Calculated properties

Task: estimate the PBEsol result for Ru diffusion in bulk Ir (remark: the same calculation in r2SCAN missed its lab check; not relaxed in its magnetic state).
Answer: Q = E_f + E_m (E_f = 0 if no defect must form) 4.90 eV

Q: What does r2SCAN give for a free-standing [010] NW (diameter 1.05 nm) of iridium silicide IrSi (Pnma, no. 62) (wire stoichiometry Ir10Si10, 20 atoms in the 1D unit cell) (remark: magnetic here, unlike the bulk, perhaps spuriously; functionals differ widely on its moments; its moments gain little, and may vanish with more k-points)?
A: The g(E_F), electronic density of states per atom at the Fermi level is 0.522 states/(eV atom).

Q: What does HSE06 (partly with r²SCAN force constants) + T-matrix and Boltzmann transport give for a Ni_i center in c-In2O3 (defect charge +4, conc. 1E20 cm-3, temp. 300 K, relaxation-time approx., w/o free-carrier scattering) (remark: the same calculation in r2SCAN missed its lab check on dopants that give free carriers; the defect's scattering is probably a little low)?
A: The frequency up to which the spectral thermal conductivity integrates to 50% of κ_lat is 1.2 THz and the cutoff phonon mean free path for 50% accumulation of κ_lat is 150 nm.

Q: What does G0W0@ωB97X-D3(BJ)//ωB97X-D3(BJ) give for gaseous MoO(acac) (name: (acetylacetonato)oxomolybdenum) (remark: not checked against measurements; a ground state's spin is unsure)?
A: The binding energy of occupied level 13 counted down from the HOMO, degenerate levels counted once is 14.5 eV, the binding energy of occupied level 14 counted down from the HOMO, degenerate levels counted once is 14.5 eV, the binding energy of occupied level 15 counted down from the HOMO, degenerate levels counted once is 15.0 eV, the binding energy of occupied level 16 counted down from the HOMO, degenerate levels counted once is 15.2 eV, the binding energy of occupied level 17 counted down from the HOMO, degenerate levels counted once is 15.5 eV and the binding energy of occupied level 18 counted down from the HOMO, degenerate levels counted once is 16.6 eV.

Q: What does r2SCAN give for an O atom (bonded to 3 Ga and 1 Zn; 2.50 Å from the defect) at an O vacancy holding one H (charge -1; as H on metal; the missing O was bonded to 2 Ga; nearest metals Ga at 1.9 Å, Ga at 2.3 Å, Zn at 2.6 Å, Ga at 2.9 Å and Zn at 3.0 Å) in a-InGaZnO (In:Ga:Zn = 1:4:1) (remark: not checked against measurements; a learned potential made the glass; metals trap two of the electrons, and in HSE06 such forms are almost never as stable as charge +1; without the cell's charged background, about 0.2 eV higher per unit of positive charge; with the core hole its sign may differ)?
A: The initial-state O 1s core-level binding energy shift relative to the O average in the defect-free film is -0.68 eV and the initial-state ΔBE(O 1s) vs. the same atom without the defect is -0.05 eV.

Task: estimate the r²SCAN+rVV10 result for the band of the Hf-O stretch of O bonded to two Hf and Ru (the lower in wavenumber of 2 such; one mode per cell) at the reacting site after the step O-H* + RuCp2 → O-Ru(C5H5)* + CpH on hydroxylated m-HfO2(-111) with 2.3 terminal and 2.3 bridging OH groups per nm² (computational cell 1.3 nm² in area) (remark: the product may have lower forms; less sure, as it couples to atoms that were held).
Answer: fraction of the band's vibrational character from the assigned motion 20 %

Q: What does r2SCAN give for V_N near the a-Al2O3/a-Si3N4 interface (layer: amorphous Si3N4, distance from interface 2: 5.2 Å, bonded atoms: 3 Si) (remark: one site in one model; the defect moves or rebonds away from this site; its rebonding leaves an atom further out short of a bond; not converged with the cell's size; the same calculation in HSE06 missed its lab check)?
A: The thermodynamic charge-state transition energy (+3/-1) measured from the valence band top of amorphous Si3N4 is 1.86 eV.

Q: What does r²SCAN+rVV10//rev-vdW-DF2 give for Al(C2H5)F surface species on a NiAl(100) slab with aluminum termination (remark: the same calculation in rev-vdW-DF2 missed its lab check)?
A: The ΔE_f [Al(s), CH4(g), HF(g), H2(g) reference] is -1.60 eV.

Task: estimate the rev-vdW-DF2//r²SCAN+rVV10 result for the etch reaction 1/2 La2O3(s) + 3 HCl(g) + 2 pyridine(g) → LaCl3(py)2(g) + 1.5 H2O(g) (py = pyridine) of solid La2O3 (P-3m1) (remark: only r2SCAN+rVV10 has a lab check's verdict).
Answer: overall reaction energy, normalised to the number of atoms removed -1.83 eV

Task: estimate the HISS result for hydrogen interstitial close to the amorphous HfO2/amorphous Al2O3 interface (1.1 Å from interface 1 on the amorphous Al2O3 side, bonded to 1 O when charged +1 and to 1 Al + 1 Hf when charged -1, E_F at the valence-band top of amorphous HfO2, relative to molecular H2) (remark: one site in one model; its depth differs with its charge; not checked against measurements).
Answer: ΔE_f, charge state +1 -3.56 eV

Task: estimate the PBEsol ΔSCF on r²SCAN+rVV10 geometries result for an F atom (bonded to Mo; one of 5 alike) of intact adsorbed MoF6 on β-Si3N4(0001) with 6.0 OH and 6.0 NH per nm² (coverage 0.67 per nm²) (remark: not checked against measurements; the surface is metastable, as it has a lower form; a bond of the surface opens; less sure, as electrons probably drifted into a level that the hole pulls down).
Answer: chemical shift ΔE_b of the fluorine 1s binding energy relative to fluorine bonded to molybdenum in MoF6 vapour -3.05 eV

Task: estimate the detailed balance with unit sticking on r²SCAN+rVV10//rev-vdW-DF2 result for the Al(CH3)2F adsorbate on the Al/Ru-terminated RuAl(110) facet (remark: the same calculation in rev-vdW-DF2 missed its lab check on binding energies; some starts fell apart, so it may be short-lived; the slab's lower magnetic state isn't used).
Answer: log10 k_des(200 °C) in s⁻¹ -3.5, log10 k_des(300 °C) in s⁻¹ 0.2 and log10 k_des(400 °C) in s⁻¹ 2.7

Task: estimate the r²SCAN ΔSCF on r²SCAN+rVV10 geometries result for a C atom (in C5H5; bonded to H and 2 C, and to Ti of the surface; one of 2 alike) of reacted NiCp2 (split into C5H5Ni (on N) and C5H5 (on Ti)) on clean TiN(100) (adsorbate coverage of 0.86 per nm²) (remark: not checked against measurements; other products may be lower).
Answer: XPS chemical shift of C 1s vs. C bonded to 4 H in CH4(g) (adsorbate-free surface work function added) -4.04 eV, initial-state C 1s binding energy shift (vs. C bound to 4 H in gaseous CH4, work function of the adsorbate-free surface added) -0.54 eV and final-state (FS) term of the C 1s CLS (ref. C bound to 4 H in CH4 gas, adsorbate-free surface WF added) -3.50 eV

Q: What does HSE06 give for a Pb_Al center in α-Al2O3 (μ_tot(q = 0) = 1 μB, μ_tot(q = -1) = 0 μB)?
A: The ΔQ (0/-1) is 2.36 amu^½ Å and the largest shift in atomic position between the relaxed 0 and -1 charge states is 0.14 angstrom.

Q: What does HSE06 on r²SCAN geometries give for an In atom (bonded to 6 O at 2.12 to 2.28 Å) in amorphous In-Zn-O with In:Zn = 5:1 (pristine structure from quench run 5) (remark: such values missed their lab check, which had only other elements; a learned potential made the glass)?
A: The ¹¹⁵In C_Q is 179 MHz.

Task: estimate the PBEsol result for a single B adatom on Ru(10-10).
Answer: shortest distance to an Ru atom at the most stable adsorption site 2.05 angstrom, height h at the preferred adsorption site, above the top atom of the clean surface 0.77 angstrom, atoms-in-molecules (AIM) charge at the lowest-energy site -0.07 e and abs(m_s) of the adatom from Hirshfeld partitioning, lowest-energy adsorption site 0.00 μ_B

Task: estimate the r²SCAN with HSE06 band edges result for a C_i center in ordered Ga0.25Al0.75P (P-43m, no. 215) (ordered alloy, under the most favorable growth conditions for the defect, Δμ_C = 0 eV relative to the elemental phase) (remark: a lower state may be missing; the defect may not keep this charge in a larger cell; not checked against measurements).
Answer: formation energy in the +3 charge state with the Fermi level at the valence band maximum 3.91 eV

Q: What does r²SCAN+rVV10 give for a C atom (bonded to H, O and 2 C) of intact adsorbed GaMe2(OiPr) on (101) face of alpha-cristobalite SiO2 carrying 4.9 hydroxyls per square nanometre as single silanols (adsorbate coverage of 0.61 per nm²)?
A: The carbon–hydrogen bond length is 1.10 angstrom, the carbon–oxygen bond length is 1.45 angstrom, the interatomic distance between bonded C atoms is 1.52 angstrom and the vertical distance above the highest heavy atom of the adsorbate-free surface is 2.6 angstrom.

Q: What does PBE0-D3(BJ)//ωB97X-D3(BJ) give for the gas-phase dissociation BMe2(hfac) → BMe2 + hfac (hfac: hexafluoroacetylacetonato) (remark: not checked against measurements)?
A: The ΔE_diss(0 K) is 5.51 eV.

Q: What does HSE06 give for the (C_O + Sc_Zr) complex in monoclinic ZrO2 (charge 0, spin 1/2, on the O site with 3 Zr at a mean 2.09 Å, about C1 symmetry, nucleus: O with 3 Zr at 2.15 to 2.25 Å and 1 Sc at 2.21 Å, 2.66 Å from the atom with the most spin) (remark: this charge is never the stable one)?
A: The ¹⁷O A-tensor eigenvalue of smallest magnitude is -14.5 MHz, the ¹⁷O A-tensor eigenvalue of intermediate magnitude is -14.8 MHz, the largest-magnitude principal value of the ¹⁷O hyperfine tensor is -33.4 MHz and the core contribution to the ¹⁷O Fermi contact term is 4.70 MHz.

Q: What does r²SCAN on HSE06 geometries give for the (Al_Ga + Be_Ga) complex in beta-Ga2O3 (C2/m, no. 12) (charge 0, spin 1/2, on the Ga site with 4 O at a mean 1.84 Å and the Ga site with 6 O at a mean 2.00 Å, about C1 symmetry, nucleus: Al with 6 O at 1.88 to 2.00 Å, part of the defect, 4.68 Å from the atom with the most spin)?
A: The quadrupole coupling constant C_Q(²⁷Al) is 2.17 MHz and the spin density integrated over the atom's Voronoi cell is 0.000 electrons.

Q: What does HSE06 give for Mg-doped polar orthorhombic Hf0.25Zr0.75O2 (Pca2₁) with Mg on 3.12% of cation sites and charge-compensating vacancies on 1.56% of O sites (no applied stress, random alloy modelled by one Zr24Hf7MgO63 SQS, single-domain, axis convention: 1 the longest axis, 3 parallel to P on the fluorite-referenced branch) (remark: not checked against measurements)?
A: The C11 is 338 GPa, the C22 is 393 GPa, the C33 is 395 GPa, the C23 is 128 GPa, the C13 is 97 GPa and the C12 is 128 GPa.

Q: What does r2SCAN give for Mn migration by the vacancy mechanism in TiTaN2 (I41/amd) (an ordered alloy, on N's site, paired with a vacancy of N) (remark: not checked against measurements)?
A: The impurity–vacancy binding energy (positive if attractive) is 0.05 eV.

Task: estimate the LAK on r²SCAN geometries result for ZnSe (space group F-43m) doped with Cl to 1.4×10²¹ cm⁻³ (6.25% substitution of Se) (periodically repeated neutral dopants, lattice constants fixed at the undoped r2SCAN values, no SOC) (remark: the same calculation in HSE06 missed its lab check).
Answer: theoretical doping-induced band gap change between the host-like band edges -0.061 eV